Within r2SCAN on HSE06 geometries, N at the O position neighboring Hf at the Zr position in baddeleyite (zirconia) (charge +2, spin 1/2, on the O site with 3 Zr at a mean 2.09 Å, about C1 symmetry, nucleus: O with 1 N at 1.38 Å and 3 Zr at 2.29 to 2.31 Å, 1.38 Å from the atom with the most spin) (remark: in a test radical the isotropic part was over 25% off the all-electron value) is found to have an isotropic ¹⁷O hyperfine coupling a of -24.4 MHz and an axial ¹⁷O hyperfine coupling b (A∥ = a + 2b) of -22.7 MHz. Within HSE06 hybrid DFT, Co on Ti's site in anatase TiO2 [I41/amd] (charge -1, spin 2, about Cs symmetry, nucleus: O with 2 Ti at 1.87 to 1.88 Å and 1 Co at 2.09 Å, 2.09 Å from the atom with the most spin) is found to have an isotropic ¹⁷O hyperfine coupling a of -11.6 MHz, an axial ¹⁷O hyperfine coupling b (A∥ = a + 2b) of -4.03 MHz, a quadrupole coupling eQVzz/h of ¹⁷O of 1.91 MHz, a field-gradient asymmetry η of 0.11, a net spin on the atom (in its Voronoi cell) of 0.091 electrons and a net s spin on the atom (in its PAW sphere) of 0.006 electrons. Sc at the Hf position neighboring Al at the Hf position in polar orthorhombic hafnium oxide [Pca21] (charge -1, spin 1/2, about C1 symmetry, nucleus: O with 1 Sc at 2.04 Å and 2 Hf at 2.09 to 2.15 Å, 2.81 Å from the atom with the most spin) was studied in r2SCAN on HSE06 geometries (remark: this charge is never the stable one; the electron may be partly the host's own; in a test radical the isotropic part was over 25% off the all-electron value), where its isotropic ¹⁷O hyperfine coupling a equals -9.93 MHz and its axial ¹⁷O hyperfine coupling b (A∥ = a + 2b) equals -7.48 MHz. Within HSE06 hybrid DFT, a vacancy on the O sublattice neighboring Y at the Ge position in α-quartz germanium dioxide (charge 0, spin 1/2, about C1 symmetry, nucleus: O with 2 Ge at 1.75 to 1.77 Å, 1.77 Å from the atom with the most spin) (remark: this charge is never the stable one) is found to have an isotropic ¹⁷O hyperfine coupling a of -21.8 MHz, an axial ¹⁷O hyperfine coupling b (A∥ = a + 2b) of -15.5 MHz, a quadrupole coupling eQVzz/h of ¹⁷O of -6.44 MHz, a field-gradient asymmetry η of 0.88, a net spin on the atom (in its Voronoi cell) of 0.085 electrons and a net s spin on the atom (in its PAW sphere) of 0.003 electrons.